Simulation summary

* a-InGaZnO4 (cooling rate 3 K/ps), O atom (of a hydroxyl; neighbours Ga at 1.85 Å (which has 4 O), Ga at 2.14 Å (5 O); H at 0.992 Å; 0.99 Å from the defect) at interstitial H (charge +1; as a hydroxyl; nearest metals Ga at 2.3 Å, Ga at 2.6 Å, In at 2.8 Å, In at 3.1 Å and In at 3.1 Å): r2SCAN with a full core hole (remark: such values missed their lab check; a learned potential made the glass) shift of the onset of the O K-edge absorption (relative to the same atom without the defect) 1.29 eV, shift of the centroid of the O K-edge absorption (relative to the same atom without the defect) 0.74 eV
* a-GaZnO (Ga:Zn = 2:1), O atom (of those within 4 Å) whose 1s level changes most at an O vacancy (charge 0): LAK with a full core hole on r2SCAN geometries (remark: such values missed their lab check; a learned potential made the glass; some sites include a lasting rearrangement of the glass) shift of the onset of the O K-edge absorption (relative to the same atom without the defect, mean over the 11 sites where it's bonded to 2 Ga and 1 Zn) -0.31 eV, shift of the onset of the O K-edge absorption (relative to the same atom without the defect, mean over the 13 sites where it's bonded to 3 Ga) -0.46 eV, shift of the onset of the O K-edge absorption (relative to the same atom without the defect, mean over the 3 sites where it's bonded to 1 Ga and 3 Zn) -0.15 eV, shift of the centroid of the O K-edge absorption (relative to the same atom without the defect, mean over 32 sites) 0.03 eV, shift of the centroid of the O K-edge absorption (relative to the same atom without the defect, lowest of 32 sites) -0.34 eV, shift of the centroid of the O K-edge absorption (relative to the same atom without the defect, highest of 32 sites) 0.38 eV
* a-InZnO (In:Zn = 2:1), O atom (neighbours In at 2.15 Å (which has 6 O), In at 2.17 Å (5 O), In at 2.28 Å (6 O), In at 2.37 Å (5 O); 2.5 Å from the defect) at an O vacancy (charge +2; the missing O was bonded to 3 In; nearest metals In at 2.3 Å, In at 2.7 Å, In at 2.8 Å, Zn at 2.9 Å and Zn at 3.0 Å): r2SCAN with half a core hole (remark: such values missed their lab check; a learned potential made the glass; includes a lasting rearrangement of the glass) shift of the onset of the O K-edge absorption (relative to the same atom without the defect) -0.70 eV, shift of the centroid of the O K-edge absorption (relative to the same atom without the defect) -0.49 eV
* amorphous In-Ga-Zn-O (In:Ga:Zn = 1:1:2), O atom (of a hydroxyl; neighbours Ga at 1.85 Å (which has 4 O), Zn at 2.20 Å (4 O), In at 2.22 Å (5 O); H at 1.015 Å; 1.01 Å from the defect) at interstitial H (charge +1; as a hydroxyl; nearest metals Ga at 2.5 Å, In at 2.7 Å, Zn at 2.7 Å, Zn at 2.7 Å and Zn at 2.9 Å): LAK with a full core hole on r2SCAN geometries (remark: such values missed their lab check; a learned potential made the glass) shift of the onset of the O K-edge absorption (relative to the same atom without the defect) 2.01 eV, shift of the centroid of the O K-edge absorption (relative to the same atom without the defect) 1.35 eV
* amorphous In-Ga-Zn-O (In:Ga:Zn = 3:1:1), hydroxyl's O at interstitial H (charge +1): r2SCAN with a full core hole (remark: such values missed their lab check; a learned potential made the glass; some sites aren't minima in HSE06; some sites include a lasting rearrangement of the glass) shift of the onset of the O K-edge absorption (relative to the same atom without the defect, mean over 32 sites) 1.90 eV, shift of the onset of the O K-edge absorption (relative to the same atom without the defect, lowest of 32 sites) 0.93 eV, shift of the onset of the O K-edge absorption (relative to the same atom without the defect, highest of 32 sites) 2.43 eV, scatter (1σ) of the shift of the onset of the O K-edge absorption (over 32 sites) 0.34 eV, shift of the onset of the O K-edge absorption (relative to the same atom without the defect, mean over the 5 sites where it's bonded to 2 In and 1 Zn) 1.92 eV, shift of the onset of the O K-edge absorption (relative to the same atom without the defect, mean over the 13 sites where it's bonded to 3 In) 1.98 eV
* amorphous In-Ga-Zn oxide (In:Ga:Zn = 3:2:1), O atom (of a hydroxyl; neighbours In at 2.20 Å (which has 6 O), In at 2.21 Å (5 O); H at 1.002 Å; 1.0 Å from the defect) at interstitial H (charge +1; as a hydroxyl; nearest metals In at 2.4 Å, In at 2.6 Å, Ga at 3.0 Å, In at 3.1 Å and In at 3.3 Å): r2SCAN with half a core hole (remark: such values missed their lab check; a learned potential made the glass) shift of the onset of the O K-edge absorption (relative to the same atom without the defect) 1.42 eV, shift of the centroid of the O K-edge absorption (relative to the same atom without the defect) 1.94 eV
* a-InZnO (In:Zn = 5:1), O atom (neighbours Zn at 1.86 Å (which has 4 O), Zn at 2.01 Å (5 O), In at 2.12 Å (5 O), In at 2.27 Å (5 O); 2.72 Å from the defect) at an O vacancy (charge 0; the missing O was bonded to 2 In and 2 Zn; nearest metals In at 1.6 Å, Zn at 1.9 Å, In at 2.2 Å, Zn at 2.7 Å and In at 3.8 Å): LAK with a full core hole on r2SCAN geometries (remark: such values missed their lab check; a learned potential made the glass; it may ionize in a larger cell) shift of the onset of the O K-edge absorption (relative to the same atom without the defect) 0.03 eV, shift of the centroid of the O K-edge absorption (relative to the same atom without the defect) -0.01 eV
* amorphous In-Ga-Zn oxide (In:Ga:Zn = 1:3:2), hydroxyl's O at interstitial H (charge +1): LAK with a full core hole on r2SCAN geometries (remark: such values missed their lab check; a learned potential made the glass; some sites include a lasting rearrangement of the glass) shift of the onset of the O K-edge absorption (relative to the same atom without the defect, highest of 35 sites) 2.60 eV, scatter (1σ) of the shift of the onset of the O K-edge absorption (over 35 sites) 0.38 eV, shift of the onset of the O K-edge absorption (relative to the same atom without the defect, mean over the 3 sites where it's bonded to 2 Ga) 1.97 eV, shift of the onset of the O K-edge absorption (relative to the same atom without the defect, mean over the 5 sites where it's bonded to 1 Ga and 1 Zn) 1.66 eV, shift of the onset of the O K-edge absorption (relative to the same atom without the defect, mean over the 3 sites where it's bonded to 1 Ga and 2 Zn) 2.04 eV, shift of the onset of the O K-edge absorption (relative to the same atom without the defect, mean over the 6 sites where it's bonded to 1 In and 1 Ga) 1.96 eV